Relaxed structures from a DFT study of a free-standing (0001) film of 7 cation layers cut from wurtzite (P63mc) AlN; 2×2 cell, with 3 × (OH⁻ added on the positive face and H⁺ added on the negative face), doped with 1 Y for Al per 33 Å² cell

They can include metastable forms, forms that only their symmetry keeps from distorting, and reference structures, such as a clean host or a free molecule. Many lattices were held, and may come from another functional. Learned potentials proposed many of the starting structures, and made any amorphous part.

A film (27 Al, 6 H, 28 N, 3 O and 1 Y atoms), relaxed in r2SCAN+rVV10:
65
Lattice="6.2034 0 0 3.1017 5.3723 0 0 0 32.9" pbc="T T F"
H 1.414 1.008 7.005
H 4.538 1.009 7.005
H 6.077 3.676 7.005
N 1.426 1.002 8.028
N 4.526 1.002 8.028
N 2.976 3.688 8.048
N 6.078 3.69 8.028
Al 6.078 1.898 8.628
Al 2.976 1.964 8.595
Al 4.469 4.55 8.596
Al 7.687 4.55 8.595
N 2.976 1.882 10.485
N 6.078 1.897 10.485
N 4.54 4.591 10.486
N 7.615 4.592 10.485
Al 1.434 0.997 11.114
Al 4.518 0.997 11.113
Al 2.975 3.688 11.071
Al 6.078 3.698 11.114
N 1.424 1.002 12.989
N 4.529 1.003 12.988
N 2.975 3.688 12.967
N 6.079 3.686 12.988
Al 2.976 1.902 13.597
Al 6.078 1.897 13.606
Al 4.522 4.579 13.595
Al 7.633 4.582 13.597
N 2.977 1.899 15.478
N 6.08 1.898 15.484
N 4.525 4.578 15.473
N 7.631 4.586 15.478
Al 1.428 0.995 16.088
Al 4.527 1.004 16.097
Al 2.976 3.688 16.097
Al 6.079 3.691 16.092
N 1.43 0.985 17.963
N 4.529 1.011 17.98
N 2.971 3.688 17.98
N 6.083 3.695 17.97
Al 2.963 1.894 18.586
Al 6.099 1.902 18.576
Al 4.528 4.572 18.601
Al 7.627 4.593 18.593
N 6.127 1.908 20.436
N 2.946 1.894 20.466
N 4.519 4.542 20.492
N 7.629 4.619 20.483
Al 4.548 1.066 21.022
Al 1.422 0.968 21.129
Al 2.939 3.674 21.053
Al 6.104 3.679 21.112
O 4.629 1.383 22.728
O 2.901 3.712 22.901
N 1.366 0.815 22.984
N 6.11 3.677 22.98
Al 4.5 4.435 23.482
Al 6.162 1.762 23.769
Al 7.621 4.168 23.975
Y 3.094 1.684 24.269
N 5 0.393 24.906
O 7.421 2.675 24.966
N 4.345 3.725 25.222
H 5.207 3.502 25.717
H 5.196 0.228 25.895
H 3.704 4.143 25.888

A bulk crystal (YN), relaxed in r2SCAN+rVV10 with the lattice free:
{"group": "Fm-3m", "cell": {"a": 4.888}, "sites": [["N", "4b", 0, 0, 0.5], ["Y", "4a", 0, 0, 0]]}

A film (27 Al, 6 H, 28 N, 3 O and 1 Y atoms), relaxed in r2SCAN+rVV10:
65
Lattice="6.2034 0 0 3.1017 5.3723 0 0 0 33" pbc="T T F"
H 1.538 0.908 7.005
H 4.663 0.924 7.003
H 6.189 3.566 7.003
N 1.552 0.9 8.028
N 4.652 0.903 8.026
N 3.105 3.585 8.047
N 6.202 3.586 8.026
Al 6.205 1.795 8.632
Al 3.1 1.862 8.598
Al 7.812 4.449 8.582
Al 4.595 4.451 8.597
N 3.096 1.78 10.489
N 6.204 1.796 10.49
N 4.664 4.495 10.489
N 7.738 4.492 10.466
Al 1.558 0.897 11.135
Al 4.641 0.89 11.105
Al 3.094 3.592 11.061
Al 6.208 3.602 11.104
N 1.548 0.903 13.029
N 4.652 0.89 12.973
N 3.089 3.594 12.951
N 6.215 3.595 12.971
Al 3.125 1.817 13.588
Al 6.177 1.814 13.59
Al 4.648 4.452 13.584
Al 7.758 4.482 13.613
N 3.233 1.876 15.442
N 6.065 1.88 15.436
N 4.65 4.324 15.434
N 7.756 4.485 15.534
Al 4.654 0.924 16.14
Al 3.118 3.579 16.146
Al 6.187 3.581 16.14
Y 1.542 0.899 16.271
N 4.672 0.908 18.068
N 3.109 3.594 18.078
N 6.212 3.593 18.068
N 1.555 0.902 18.456
Al 7.755 4.493 18.746
Al 3.153 1.814 18.781
Al 6.177 1.835 18.825
Al 4.67 4.439 18.813
N 3.168 1.811 20.623
N 6.187 1.849 20.686
N 4.669 4.427 20.671
N 7.756 4.503 20.689
Al 1.578 0.906 21.1
Al 3.106 3.564 21.22
Al 4.675 0.944 21.327
Al 6.208 3.598 21.429
N 1.615 0.882 22.922
O 3.181 3.458 23.007
O 4.667 1.13 23.114
N 6.119 3.621 23.35
Al 4.486 4.571 23.652
Al 2.985 1.716 23.878
Al 6.467 1.734 23.935
Al 7.69 4.34 24.391
O 1.696 2.601 24.936
N 3.181 5.292 24.901
N 3.505 0.374 25.318
H 2.67 0.156 25.861
H 3.303 5.276 25.912
H 4.116 0.826 25.997

A film (27 Al, 6 H, 28 N, 3 O and 1 Y atoms), relaxed in r2SCAN+rVV10:
65
Lattice="6.2034 0 0 3.1017 5.3723 0 0 0 33" pbc="T T F"
H 1.559 0.911 6.998
H 4.683 0.893 7
H 6.238 3.552 6.999
N 1.57 0.889 8.02
N 4.67 0.885 8.023
N 3.117 3.57 8.042
N 6.224 3.572 8.022
Al 3.122 1.847 8.593
Al 6.22 1.781 8.627
Al 4.613 4.435 8.576
Al 7.83 4.436 8.593
N 3.125 1.766 10.485
N 6.22 1.782 10.485
N 4.686 4.479 10.46
N 7.761 4.482 10.486
Al 1.58 0.876 11.101
Al 4.663 0.884 11.131
Al 3.129 3.578 11.057
Al 6.216 3.589 11.098
N 3.134 3.581 12.946
N 1.569 0.877 12.97
N 4.673 0.891 13.027
N 6.207 3.581 12.966
Al 3.095 1.805 13.585
Al 6.249 1.802 13.588
Al 7.776 4.436 13.573
Al 4.666 4.47 13.614
N 2.985 1.867 15.439
N 6.361 1.87 15.434
N 7.773 4.304 15.418
N 4.667 4.475 15.542
Al 1.568 0.919 16.146
Al 3.095 3.568 16.146
Al 6.243 3.569 16.14
Y 4.678 0.877 16.247
N 1.556 0.914 18.078
N 3.093 3.598 18.079
N 6.229 3.597 18.069
N 4.674 0.902 18.421
Al 4.667 4.479 18.705
Al 3.095 1.816 18.775
Al 6.233 1.837 18.817
Al 7.751 4.466 18.85
N 3.098 1.82 20.623
N 4.665 4.466 20.604
N 6.233 1.857 20.686
N 7.75 4.485 20.755
Al 1.569 0.905 21.179
Al 3.111 3.574 21.22
Al 4.667 0.955 21.266
Al 6.199 3.607 21.431
N 1.615 0.858 22.972
O 3.206 3.448 23.006
O 4.664 1.129 23.077
N 6.102 3.613 23.36
Al 4.478 4.557 23.693
Al 2.996 1.72 23.875
Al 6.455 1.729 23.942
Al 7.671 4.342 24.39
O 1.694 2.609 24.933
N 3.157 5.289 24.914
N 3.507 0.391 25.32
H 2.662 0.197 25.856
H 3.255 5.268 25.928
H 4.126 0.826 26.002

A film (27 Al, 6 H, 28 N, 3 O and 1 Y atoms), relaxed in r2SCAN+rVV10:
65
Lattice="6.2034 0 0 3.1017 5.3723 0 0 0 33" pbc="T T F"
H 4.647 1.33 6.981
H 3.463 3.378 6.981
H 5.829 3.377 6.982
N 4.647 1.109 7.973
N 3.273 3.487 7.974
N 6.019 3.486 7.974
N 1.545 0.903 8.257
Al 3.065 1.781 8.713
Al 6.228 1.781 8.713
Al 4.646 4.52 8.713
Y 7.748 4.485 8.679
N 3.121 1.813 10.629
N 6.172 1.813 10.63
N 4.646 4.456 10.63
N 7.748 4.485 10.87
Al 1.545 0.903 11.216
Al 4.646 0.93 11.344
Al 3.118 3.576 11.344
Al 6.175 3.577 11.343
N 1.545 0.903 13.138
N 4.646 0.923 13.211
N 3.112 3.579 13.211
N 6.181 3.581 13.21
Al 3.088 1.795 13.817
Al 6.205 1.795 13.812
Al 4.646 4.493 13.814
Al 7.749 4.485 13.779
N 3.09 1.796 15.697
N 6.204 1.797 15.687
N 4.646 4.491 15.692
N 7.749 4.486 15.665
Al 1.541 0.903 16.317
Al 4.652 0.896 16.293
Al 3.088 3.596 16.299
Al 6.204 3.593 16.293
N 1.539 0.901 18.193
N 4.657 0.898 18.171
N 3.085 3.598 18.183
N 6.206 3.597 18.17
Al 3.108 1.796 18.758
Al 6.19 1.816 18.802
Al 4.654 4.472 18.789
Al 7.737 4.492 18.829
N 3.12 1.79 20.614
N 6.195 1.83 20.679
N 4.653 4.456 20.662
N 7.74 4.499 20.744
Al 1.559 0.904 21.175
Al 3.096 3.557 21.213
Al 4.656 0.942 21.324
Al 6.19 3.595 21.427
N 1.601 0.875 22.973
O 3.182 3.442 23.005
O 4.651 1.131 23.117
N 6.096 3.614 23.359
Al 4.464 4.559 23.675
Al 2.975 1.725 23.897
Al 6.445 1.733 23.958
Al 7.658 4.344 24.401
N 3.151 5.284 24.916
O 1.677 2.612 24.951
N 3.487 0.384 25.335
H 2.645 0.178 25.871
H 3.261 5.251 25.928
H 4.104 0.82 26.019

A film (27 Al, 6 H, 28 N, 3 O and 1 Y atoms), relaxed in r2SCAN+rVV10:
65
Lattice="6.2034 0 0 3.1017 5.3723 0 0 0 32.9" pbc="T T F"
Y 4.586 4.514 7.015
H 4.636 0.904 7.073
H 6.958 3.145 7.073
N 6.381 3.478 7.861
N 1.55 0.947 8.025
N 3.055 3.554 8.025
N 4.646 0.898 8.097
Al 3.044 1.823 8.624
Al 6.251 1.76 8.656
Al 7.804 4.449 8.656
H 4.564 4.529 9.657
N 3.08 1.802 10.541
N 6.17 1.813 10.539
N 7.718 4.493 10.539
N 4.625 4.492 10.679
Al 1.529 0.942 11.168
Al 4.618 0.915 11.163
Al 3.05 3.575 11.167
Al 6.195 3.585 11.181
N 4.623 0.912 13.047
N 1.52 0.918 13.052
N 3.066 3.595 13.051
N 6.174 3.597 13.056
Al 3.071 1.807 13.672
Al 6.172 1.806 13.67
Al 4.618 4.495 13.665
Al 7.724 4.495 13.667
N 6.172 1.809 15.548
N 4.619 4.494 15.547
N 7.722 4.495 15.542
N 3.071 1.808 15.556
Al 1.515 0.911 16.167
Al 4.626 0.908 16.163
Al 3.065 3.603 16.166
Al 6.175 3.601 16.16
N 1.513 0.909 18.049
N 4.631 0.905 18.04
N 3.059 3.605 18.049
N 6.179 3.604 18.037
Al 3.08 1.803 18.623
Al 6.166 1.823 18.667
Al 4.628 4.48 18.654
Al 7.711 4.499 18.694
N 3.093 1.796 20.479
N 6.17 1.836 20.544
N 4.627 4.463 20.527
N 7.714 4.505 20.61
Al 1.533 0.91 21.041
Al 3.07 3.563 21.078
Al 4.63 0.948 21.189
Al 6.164 3.601 21.293
N 1.576 0.88 22.839
O 3.157 3.448 22.871
O 4.625 1.136 22.982
N 6.07 3.619 23.225
Al 4.439 4.563 23.541
Al 2.95 1.73 23.763
Al 6.42 1.738 23.824
Al 7.633 4.35 24.266
O 1.652 2.617 24.817
N 3.126 5.289 24.782
N 3.462 0.389 25.2
H 2.62 0.183 25.737
H 3.236 5.256 25.794
H 4.079 0.825 25.885

A film (27 Al, 6 H, 28 N, 3 O and 1 Y atoms), relaxed in r2SCAN+rVV10:
65
Lattice="6.2034 0 0 3.1017 5.3723 0 0 0 33" pbc="T T F"
H 4.577 1.596 6.994
H 5.569 3.317 6.996
H 1.555 0.905 7.19
N 4.623 1.17 7.914
N 5.962 3.49 7.915
N 3.172 3.555 8.066
N 1.543 0.913 8.214
Y 7.669 4.54 8.607
Al 6.164 1.827 8.716
Al 3.1 1.905 8.731
Al 4.564 4.441 8.732
N 3.135 1.774 10.632
N 6.213 1.797 10.605
N 4.694 4.475 10.633
N 7.774 4.478 10.844
Al 1.578 0.892 11.26
Al 4.67 0.903 11.329
Al 3.135 3.573 11.287
Al 6.216 3.581 11.329
N 1.571 0.896 13.152
N 4.679 0.913 13.197
N 3.143 3.568 13.177
N 6.211 3.567 13.196
Al 3.123 1.791 13.804
Al 6.23 1.788 13.81
Al 4.672 4.476 13.8
Al 7.783 4.472 13.76
N 7.78 4.474 15.649
N 3.122 1.787 15.684
N 6.233 1.787 15.681
N 4.675 4.478 15.678
Al 1.572 0.891 16.302
Al 4.681 0.885 16.282
Al 3.118 3.585 16.288
Al 6.235 3.584 16.281
N 1.57 0.889 18.18
N 4.687 0.885 18.16
N 3.115 3.587 18.171
N 6.237 3.586 18.159
Al 3.138 1.784 18.746
Al 6.221 1.804 18.789
Al 4.685 4.46 18.777
Al 7.768 4.481 18.818
N 3.15 1.778 20.602
N 4.683 4.444 20.65
N 6.225 1.818 20.666
N 7.77 4.487 20.733
Al 1.589 0.892 21.162
Al 3.126 3.544 21.201
Al 4.687 0.93 21.311
Al 6.22 3.583 21.415
N 1.631 0.862 22.96
O 3.212 3.429 22.993
O 4.681 1.119 23.105
N 6.126 3.602 23.347
Al 4.494 4.546 23.662
Al 3.005 1.712 23.884
Al 6.475 1.72 23.945
Al 7.688 4.332 24.388
O 1.707 2.599 24.939
N 3.181 5.271 24.903
N 3.517 0.372 25.322
H 2.675 0.165 25.859
H 3.292 5.238 25.915
H 4.134 0.807 26.006
